DFT results

Crystal & Space group & Theory & L* value & a* value & Color parameter b* & C* value in CIELAB color space \\
\hline
TiPt4Zn3 & Pmma & DFT-r2SCAN & 78 & 0.00 & 0.00 & 0.00 \\
Sr2Zn5Sn3 & P4mm & DFT-r2SCAN & 80 & -2 & 1 & 2 \\
Cu2Ga3 & C2/c & DFT-r2SCAN & 88 & 1 & -2 & 2 \\
ScHfZnAl & F-43m & DFT-r2SCAN & 79 & 2 & 1 & 3 \\
AgSb4 & P21/c & r²SCAN+rVV10 & 76 & -1 & 0.00 & 1 \\
Hf8In & I4/mmm & DFT-r2SCAN & 78 & 1 & 5 & 5 \\
Pd6GeAs2 & P-62m & DFT-r2SCAN & 81 & 1 & 5 & 5 \\
Ca2Pt3AuGe4 & P-4m2 & DFT-r2SCAN & 82 & 0.00 & 11 & 11 \\
Ca2Ag4ZnAl3 & P-4m2 & DFT-r2SCAN & 90 & 0.00 & 5 & 5 \\
Ca2AgZn7 & P-4m2 & DFT-r2SCAN & 92 & -1 & 8 & 8 \\
Ca4CuGa3 & Pmm2 & DFT-r2SCAN & 79 & 4 & 5 & 6 \\
ZrRh2 & P63/mmc & DFT-r2SCAN & 82 & -4 & 2 & 4 \\